Calculated properties

r2SCAN run on Cs3Ir2H9 (P63/mmc) finished: Cs RMS displacement per axis at 0 K = 0.051 Å, Ir RMS displacement per axis at 0 K = 0.039 Å, H RMS displacement per axis at 0 K = 0.144 Å
r2SCAN with spin–orbit coupling run on Ba5Sn3 (I4/mcm), negative charge carriers (e⁻) (remark: The undoped crystal's own electrons and holes change the coefficient by 10 μV/K or more up to 10²⁰ per cm³ at 300 K, up to 10²¹ at 600 K and up to 10²¹ at 900 K, and the second set's often at heavier doping and lower temperature too. Those values, of which some even have their sign reversed, hang on the overlap, and on giving electrons and holes the same relaxation time. r2SCAN can close a real gap. HSE06 gives these bands no gap) finished: Seebeck coefficient (1e+18 cm⁻³ doping, 900 K) = 29 uV/K, Seebeck coefficient (1e+19 cm⁻³ doping, 900 K) = 28 uV/K, Seebeck coefficient (1e+20 cm⁻³ doping, 900 K) = 22 uV/K, Seebeck coefficient (1e+21 cm⁻³ doping, 900 K) = -37 uV/K
r2SCAN+rVV10 run on LiUO2(AsO4)·4H2O (P4/n) finished: Li RMS displacement per axis at 298 K = 0.155 Å, U RMS displacement per axis at 298 K = 0.103 Å, H RMS displacement per axis at 298 K = 0.196 Å, As RMS displacement per axis at 298 K = 0.106 Å, O RMS displacement per axis at 298 K = 0.145 Å
HSE06 with spin–orbit coupling run on Ba4SrAu2O8 (I4/mmm), negative charge carriers (e⁻) finished: peak thermoelectric power factor per relaxation time at 300 K = 4.9 ×10¹⁰ W/(m K² s), peak thermoelectric power factor per relaxation time at 600 K = 14 ×10¹⁰ W/(m K² s), peak thermoelectric power factor per relaxation time at 900 K = 24 ×10¹⁰ W/(m K² s)
HSE06 run on samarium bismuthide (SmBi) (Fm-3m), p-type carriers finished: peak thermoelectric power factor per relaxation time at 300 K = 0.23 ×10¹⁰ W/(m K² s), peak thermoelectric power factor per relaxation time at 600 K = 1.0 ×10¹⁰ W/(m K² s), peak thermoelectric power factor per relaxation time at 900 K = 2.5 ×10¹⁰ W/(m K² s)
r2SCAN and PBEsol+U run on CrPTe (P213) (remark: signs depend on the cell's orientation) finished: e14 = 0.03 C m⁻²
r2SCAN+U run on CoAs2O6 (P-31m), 300 K finished: frequency at 50% cumulative lattice thermal conductivity = 105 cm-1, frequency at 90% cumulative lattice thermal conductivity = 284 cm-1
HSE06 with spin–orbit coupling run on Sr5Ta4O15 (P-3m1), negative charge carriers (e⁻) finished: maximum S²σ/τ at 300 K for abs(S) ≥ 100 μV/K = 4.2 ×10¹⁰ W/(m K² s)
r2SCAN run on Zn2PN3 (Cmc21) (remark: without LO-TO splitting) finished: highest optical phonon frequency at Γ = 991 cm-1
r2SCAN run on chalcopyrite BeGeP2 finished: C11 = 162 GPa, C12 = 55.7 GPa, C13 = 55.2 GPa, C33 = 166 GPa, C44 = 85.2 GPa, C66 = 85.4 GPa
r2SCAN with spin–orbit coupling run on Ba3CaSe4 (Cmmm), holes finished: Seebeck coefficient (1e+18 cm⁻³ doping, 600 K) = 641 uV/K, Seebeck coefficient (1e+19 cm⁻³ doping, 600 K) = 444 uV/K, Seebeck coefficient (1e+20 cm⁻³ doping, 600 K) = 255 uV/K, Seebeck coefficient (1e+21 cm⁻³ doping, 600 K) = 112 uV/K
r2SCAN run on K-dawsonite (potassium aluminum carbonate hydroxide) finished: heat of formation = -1.99 eV/atom
r2SCAN+rVV10 run on AgInGeSe4 (I-4) finished: Ag RMS displacement per axis at 0 K = 0.054 Å, In RMS displacement per axis at 0 K = 0.043 Å, Ge RMS displacement per axis at 0 K = 0.044 Å, Se RMS displacement per axis at 0 K = 0.047 Å
HSE06 with spin–orbit coupling run on HfCuGe (I4/mmm) finished: Seebeck coefficient α at 300 K without doping = -2 uV/K, Seebeck coefficient α at 600 K without doping = -3 uV/K, Seebeck coefficient α at 900 K without doping = -3 uV/K
r2SCAN run on ScIn2AlO6 (R3), 300 K finished: lattice thermal conductivity κL in the a direction = 11 W/mK, κ_lat (b axis) = 11 W/mK, lattice thermal conductivity along the c axis = 11 W/mK
r2SCAN with spin–orbit coupling run on CdInSbSe (R3m), p-type carriers (remark: The undoped crystal's own electrons and holes change the coefficient by 10 μV/K or more up to 10¹⁸ per cm³ at 300 K, up to 10¹⁹ at 600 K and up to 10²⁰ at 900 K, and the second set's often at heavier doping and lower temperature too. Those values, of which some even have their sign reversed, hang on the gap, and on giving electrons and holes the same relaxation time. r2SCAN usually makes a gap too narrow. HSE06 gives these bands a gap of 0.18 eV) finished: Seebeck coefficient (1e+18 cm⁻³ doping, 600 K) = 7 uV/K, Seebeck coefficient (1e+19 cm⁻³ doping, 600 K) = 140 uV/K, Seebeck coefficient (1e+20 cm⁻³ doping, 600 K) = 109 uV/K